Within r2SCAN+rVV10, Ti(NO3)4 [P21/c] is found to have a theoretical VBM–CBM gap of 3.32 eV. Nb₈Tc [I4/mmm] was studied in r²SCAN, where its r2SCAN Fermi-surface spread of the superconducting gap Δk, including any spin-orbit correction equals 33 %, its clean-limit London penetration depth (r2SCAN, with any spin-orbit correction) equals 45 nm, its ξ_clean (r²SCAN, incl. spin-orbit coupling correction, if any) equals 21 nm, its λ⟨ω²⟩ (r2SCAN, with any SOC correction) equals 347 meV², its logarithmic average phonon frequency ω_log in r2SCAN, including any spin-orbit correction equals 12.5 meV and its μ₀H_c(0 K) equals 247 mT. Ta₂NiRh₅ [Pbam] was studied in revTPSS, where its magnetic moment equals 0.00 Bohr magnetons per atom. In₂SnSe₄ [Pnma] was studied in r2SCAN+rVV10, where its theoretical VBM–CBM gap equals 0.77 eV. Within r²SCAN, MnRhAl₂ [I4/mmm] is found to have a G of 70 GPa and an E-modulus of 181 GPa. Within r²SCAN, LiAg3O4 [P2/m] is found to have a volumetric mass density of 6.72 g/cm^3, an energy above the convex hull of competing phases of 56 meV per atom, a cohesive energy (E_coh) of 3.16 eV atom⁻¹ and a density of states at the Fermi level of 0.33 per eV per atom. Within HSE, Sm2TlTe [Cmcm] is found to have a ΔHf of -1.11 eV atom⁻¹. Within r²SCAN, a (112̄0)-oriented surface of Ca₃MoO₆ [R3̄] is found to have a surface energy σ of 0.95 J/m2. The (-111) surface of Hf3ZrO8 [P1] was studied in r²SCAN, where its surface energy σ equals 1.43 J/m2. Within r²SCAN, a (112̄0)-oriented surface of Zr₅Al₃C [P6₃/mcm] is found to have a work function φ of 4.42 eV. Within Boltzmann equation in PET-MAD, on a structure that the potential relaxed and DFT didn't, ordered Mg₀.₅Hg₀.₅Te₀.₅Se₀.₅ [R3m] (temperature: 300) is found to have a mean phonon thermal conductivity κph at 300 K from the Peierls-Boltzmann equation with a learned interatomic potential of 2.07 W/(m K), a κph at 300 K along the most thermally conductive direction, from the BTE using a machine learning potential (MLP) of 2.29 W/(m K), a lowest directional lattice thermal conductivity at 300 K from the Boltzmann transport equation with a machine-learning interatomic potential of 1.65 W/(m K), a ratio of largest to smallest principal lattice thermal conductivity at 300 K from the phonon Boltzmann equation with a machine-learnt potential of 1.39, a Tr(κL)/3 of the isotope-pure crystal at 300 K from the phonon Boltzmann equation with an ML interatomic potential of 2.11 W/(m K) and a mean frequency-normalised phonon linewidth at 300 K from MLIP-based Boltzmann transport of 5.46 %. ordered CuGaSe₀.₅S₁.₅ [C2] (temperature: 900, bands: hse06, carriers: holes, doping: 19) was studied in perturbation theory (r2SCAN), where its ε∞ (AMSET input) equals 7.9. Ag₂HgSiTe₃Se [Cm] was studied in G0W0 with spin-orbit coupling, where its theoretical VBM–CBM gap equals 0.91 eV. A (110)-oriented surface of NaCaP [F4̄3m] was studied in r²SCAN, where its surface energy σ equals 0.67 J/m2. ErFe₃(BO₃)₄ [R32] was studied in r2SCAN+U, where its bulk modulus B equals 184 GPa. Sc₃Al₅O₁₂ [Ia3̄d] was studied in GW (G0W0 from r2SCAN), where its theoretical VBM–CBM gap equals 7.02 eV.